## cobalt vanadium oxide (CoVO₃) (space group Cmcm)
r2SCAN results
ρ_calc: 3.782 g/cc
mean nearest-neighbor separation: 1.821 Å
cell parameter a: 5.312 Å
lattice parameter b: 9.955 Å
c-axis length: 5.243 Å
average first-shell bond length around the Co site: 1.902 Å